First-principles data

hexagonal ZnSiN2 in #187, pressurized to 1.5 GPa by PBE+D3(BJ) => volume per atom 11.4 A^3/atom